First-principles data

1. C diffusion along the Σ5(210)[001] STGB in fcc Rh: GGA-PBEsol (remark: the same calculation in r2SCAN missed its lab check) ΔE_seg (reference: most stable solute site in bulk Rh, negative = segregation favored) -1.09 eV